Computed values

Y4Zn3Sn [R-3m], (10-10) surface, 4.4 Å film; DFT-HSE06; density of electronic states g(E) within roughly 0.2 eV on either side of the Fermi level 0.668 states/eV per atom